Calculated properties

* gaseous MoCl3(NCMe)2⁻, quintet, in loosely held pieces, anion of: bis(acetonitrile)trichloromolybdenum: ωB97M-V//ωB97X-D3(BJ) (remark: the singlet is spin-contaminated, so the true gap may differ much; a ground state's spin is unsure) electronic energy of the S = 0 state relative to the S = 2 state 0.35 eV
* ordered Ga0.875Al0.125As (F-43m, #216), Li at the Ga position, an ordered alloy, on the 24g site with 4 As neighbours at a mean 2.46 Å: DD-RSH-CAM nearest-neighbour distance d_NN of Li (neighbour: As), charge -1 2.39 Å, displacement of Li from the lattice site in charge state -1 0.08 Å, nearest-neighbour distance d_NN of Li (neighbour: As), charge -2 2.40 Å, displacement of Li from the lattice site in charge state -2 0.06 Å
* amorphous InGaZnO4 with 6.9 OH/nm², reaction O-HfCl3* + H2O → O-HfCl2(OH)* + HCl (co-reactant's ligand exchange; following O-H* + HfCl4 → O-HfCl3* + HCl; the grafted Hf is bonded to one O and one OH of the surface), 1.16 nm² cell: transition-state theory on HSE06-D3(BJ)//r²SCAN+rVV10 (remark: r2SCAN+rVV10 missed its lab check on barriers; a higher saddle may lie on the way; one patch of a glass that a learned potential made; other bonds change too; the products lie above the transition state; the reference surface relaxed to a lower form; the saddle may be that of another motion; this method's largest rise lies between other states) log10 of the number of barrier crossings per second per free site from the gas at 1 Torr, 300 °C 1.7, log10 of the number of barrier crossings per second per free site from the gas at 1 Torr, 400 °C 2.0
* Si(110) terminated with 1 ML H (one per top Si atom) and carrying an extra 9.6 H/nm², 1.25 nm² cell: r²SCAN+rVV10 (remark: a rebuilt layer, which a real surface needn't reach) mean Bader charge of lifted surface Si bonded to 2 H from the added atoms, before modification 0.67 e